DFT results

We ran r²SCAN+rVV10 on a free-standing (001) slab of polar orthorhombic (Pca21) ZrO2 with 6 cation layers (polar c axis, 2 NH3 adsorbed on each surface per 27 Å² cell, surfaces labeled by the as-cut polarization) (remark: not checked against measurements; the film left that phase as it relaxed, and what it became depends on the search) and found that its mean QTAIM charge of the cations in cation plane 1 from the surface at the positive end of the polarization is 2.62 e, its mean QTAIM charge of the cations in cation plane 2 from the surface at the positive end of the polarization is 2.67 e, its mean QTAIM charge of the cations in cation plane 3 from the surface at the positive end of the polarization is 2.67 e, its mean QTAIM charge of the cations in cation plane 4 from the surface at the positive end of the polarization is 2.67 e, its mean QTAIM charge of the cations in cation plane 5 from the surface at the positive end of the polarization is 2.67 e and its mean QTAIM charge of the cations in cation plane 6 from the surface at the positive end of the polarization is 2.62 e. We ran r²SCAN+rVV10 on a free-standing (011) slab of polar orthorhombic (Pca21) HfO2 with 8 cation layers (bulk P along [001], 3 surface oxygen per face per 37 Å² cell replaced, each by 2 fluorine atoms) (remark: not checked against measurements) and found that its mean QTAIM charge of the cations in cation plane 1 from the surface at the positive end of the polarization is 2.71 e, its mean QTAIM charge of the cations in cation plane 2 from the surface at the positive end of the polarization is 2.70 e, its mean QTAIM charge of the cations in cation plane 3 from the surface at the positive end of the polarization is 2.67 e, its mean QTAIM charge of the cations in cation plane 4 from the surface at the positive end of the polarization is 2.66 e, its mean QTAIM charge of the cations in cation plane 5 from the surface at the positive end of the polarization is 2.67 e and its mean QTAIM charge of the cations in cation plane 6 from the surface at the positive end of the polarization is 2.67 e. When a free-standing (101) slab of nonpolar orthorhombic (Pbcn) Hf0.5Zr0.5O2 with 5 cation layers (indices defined for lattice constants 4.9, 5.7, 5.2 Å, hafnium and zirconium occupying alternate planes, nothing adsorbed) is calculated with r²SCAN+rVV10 (remark: not checked against measurements; it may have no barrier to the lower form; only metastable), the cation Bader charge averaged over cation layer 1 (layer 1 at the face with the higher vacuum level) is 2.61 e, the cation Bader charge averaged over cation layer 2 (layer 1 at the face with the higher vacuum level) is 2.65 e, the cation Bader charge averaged over cation layer 3 (layer 1 at the face with the higher vacuum level) is 2.65 e, the cation Bader charge averaged over cation layer 4 (layer 1 at the face with the higher vacuum level) is 2.66 e and the cation Bader charge averaged over cation layer 5 (layer 1 at the face with the higher vacuum level) is 2.59 e.